- BSeF (#38), on the lattice of BSF: PET-MAD-S 1.6+D3(BJ) (machine-learned potential) (remark: without LO-TO splitting) top optical phonon 1370 cm⁻¹
- SrGdAu2Ga2 (#164): GGA-PBEsol (remark: without LO-TO splitting) top optical phonon 179 cm⁻¹
- Ta2HfW3 (#65): MACE-MPA-0 (machine-learned potential) (remark: without LO-TO splitting) top optical phonon 170 cm⁻¹
- ordered ZnSe0.25Te0.75 (#156): GGA-PBEsol (remark: without LO-TO splitting) top optical phonon 220 cm⁻¹
- CaCdO2 (#62): DFT-LDA (remark: without LO-TO splitting) top optical phonon 617 cm⁻¹
- WCu2 (#191), on the lattice of TiCu2: GGA-PBEsol (remark: without LO-TO splitting) top optical phonon 261 cm⁻¹
- NaLi2Se9 (Imm2): r²SCAN (remark: without LO-TO splitting) top optical phonon 294 cm⁻¹
- GaAl2As2Sb (#119), +0.75% uniaxial strain along [100]: GGA-PBEsol (remark: without LO-TO splitting) top optical phonon 363 cm⁻¹